Computed values

According to harmonic transition-state theory on rev-vdW-DF2, the reaction RuF5* → RuF4* + F* on Ru(0001) precovered with 4.9 C2H5 per nm² (1.02 nm² cell) (remark: this method missed its lab check on clean surfaces' barriers; the layer has a lower arrangement that the search missed; the search may have missed a lower arrangement of the layer; any barrier to entering the layer is left out; may be too fast, as any rise to the separated fragments isn't counted; further bonds break past the saddle) has a log10 of the reaction probability per collision from the gas (300 °C, if the layer doesn't block it) of 0.0.

At the r2SCAN-D4//ωB97X-D3(BJ) level, gaseous Zn(allyl)2 (name: bis(allyl)zinc) (remark: not checked against measurements) shows an adiabatic electron affinity of 0.25 eV and an anion vertical detachment energy of 0.93 eV.

According to TASK on r2SCAN geometries, P63mc GaN containing 1.2×10²¹ cm⁻³ of Cl_N substitutional defects (2.78% of N sites) (without spin-orbit coupling, periodic arrangement of neutral dopant atoms, undoped bulk r2SCAN cell dimensions) (remark: the same calculation in HSE06 missed its lab check) has a computed change in the band gap on doping (between the host-like band edges) of -0.098 eV.

According to rev-vdW-DF2//r2SCAN+rVV10, the reaction O-Cu(acac)* + N2H4 → O-Cu(NHNH2)* + Hacac (co-reactant's ligand exchange; following O-H* + Cu(acac)2 → O-Cu(acac)* + Hacac; the grafted Cu is bonded to one O of the surface) on α-cristobalite SiO2(101) surface with a single-silanol density of 4.9 nm⁻² (1.63 nm² surface cell) (remark: r2SCAN+rVV10 missed its lab check on barriers) has an activation barrier (from the adsorbed state) of 1.18 eV, a transition-state energy (relative to the separated reactants) of -0.05 eV, a reverse barrier (from the adsorbed products) of 0.00 eV and an overall barrier (largest rise from any state to a later one, desorption included) of 1.27 eV.

According to optB88-vdW//rev-vdW-DF2, SiCl4* dissociation to SiCl3* + Cl* over Si-precovered, Si-terminated tetragonal WSi2(112) (14.5 adatoms/nm²) (surface cell area 1.24 nm²) (remark: the same calculation in rev-vdW-DF2 missed its lab check on clean surfaces' barriers; the search may have missed a lower arrangement of the layer; the saddle is mainly another motion than the bond's breaking) has an energy of the transition state relative to the gas-phase reactant of -0.09 eV.

According to rev-vdW-DF2 with HSE06 band edges, a C-for-As substitution (CAs) in luzonite Ga0.75Al0.25As (atomically ordered alloy, each species in equilibrium with its pure elemental phase) (remark: not checked against measurements) has a formation energy with Fermi level in mid gap of 1.80 eV and a most stable charge with Fermi level in mid gap of -1 e.

According to PBEsol ΔSCF on r2SCAN+rVV10 geometries, a Cl atom (in Cl4Nb; bonded to Nb, and to Hf of the surface; one of 3 alike) of reacted NbCl5 (split into Cl4Nb (on Hf and O) and Cl (on Hf)) on pristine (-111) facet of m-HfO2 (coverage 0.76 × 10¹⁴ cm⁻²) (remark: not checked against measurements; other products may be lower) has a core-level Cl 2p3/2 binding-energy shift (relative to Cl bonded to Nb in gaseous NbCl5, a mean over 5 such atoms) of -1.89 eV.

At the r2SCAN on r2SCAN+rVV10 geometries level, intact adsorbed SiH(NMe2)3 on hydroxylated α-Al2O3(0001), with 15.3 bridging OH per nm² (coverage 0.73 per nm²) shows a shift of the vacuum level by the adsorbate (relative to the adsorbate-free surface) of 0.41 eV.